[DFT (PBEsol)] aluminum (space group Fm-3m, No. 225), Co randomly substituted for Al, concentration of 12.0 per 100 lattice sites, magnetic moments initialized parallel: mean absolute local magnetic moment = 0.00 Bohr magnetons, max. abs. site magnetic moment = 0.00 Bohr magnetons